First-principles data

Within CHGNet 0.3.0 (machine-learned potential), MgZn3O4 in #156 ([0001] axis strained uniaxially by +0.75%) is found to have a strain energy per atom of 0.209 meV per atom and a longitudinal stress in uniaxial tension (+) or compression (−) of 0.738 GPa.

Within MACE-MPA-0 (machine-learned potential), SnC in P42/mnm (-0.5% uniaxial strain along [001]) is found to have a strain energy per atom of 0.200 meV per atom and a longitudinal stress in uniaxial tension (+) or compression (−) of -0.744 GPa.

Within PET-OMAD-S (machine-learned potential), CdInPS in R3m (-1.2% uniaxial strain along [0001]) is found to have a strain energy per atom of 0.977 meV per atom and a longitudinal stress in uniaxial tension (+) or compression (−) of -1.037 GPa.

Be2SeTe in I-42d (+0.75% biaxial strain in the (100) plane) was studied in MACE-MPA-0+D3(BJ) (machine-learned potential), where its strain energy per atom equals 0.802 meV per atom and its average in-plane stress (σ_xx + σ_yy)/2 (tensile > 0) equals 0.867 GPa.

rocksalt TaC in #225 ((110) in-plane biaxial strain of +1.6%) was studied in r2SCAN+SOC (remark: doubtful), where its strain energy per atom equals 11.50 meV per atom.

Mg4SSe3 in #221 ([001] axis strained uniaxially by -1%) was studied in DFT-PBEsol, where its strain energy per atom equals 0.756 meV per atom and its longitudinal stress in uniaxial tension (+) or compression (−) equals -1.240 GPa.

Within rVV10, Tl2ICl in #38 ((001) in-plane biaxial strain of +0.5%) is found to have a strain energy per atom of 0.256 meV per atom and an average in-plane stress (σ_xx + σ_yy)/2 (tensile > 0) of 0.229 GPa.

Within DFT (r2SCAN), ZrGeO4 in #88 ((001) in-plane biaxial strain of +0.75%) is found to have a strain energy per atom of 1.732 meV per atom and an average in-plane stress (σ_xx + σ_yy)/2 (tensile > 0) of 3.503 GPa.

Sn2Si3C4Ge in #156 ([11-20] axis strained uniaxially by +0.5%) was studied in PET-MAD-S 1.6 (machine-learned potential), where its strain energy per atom equals 0.239 meV per atom and its longitudinal stress in uniaxial tension (+) or compression (−) equals 1.082 GPa.

Within DFT-PBEsol, ScInAl2N4 in #12 ((001) in-plane biaxial strain of +2%) is found to have a strain energy per atom of 9.958 meV per atom and an average in-plane stress (σ_xx + σ_yy)/2 (tensile > 0) of 7.821 GPa.

Within LAK, L12 Mn3Ge in Pm-3m (-2.4% uniaxial strain along [001]) (remark: doubtful) is found to have a strain energy per atom of 0.522 meV per atom and a longitudinal stress in uniaxial tension (+) or compression (−) of -0.665 GPa.

MgZnSe2 in #115 ([100], [001] shear strain component = +0.75%) was studied in DFT-PBEsol, where its strain energy per atom equals 0.115 meV per atom and its shearing stress equals 0.197 GPa.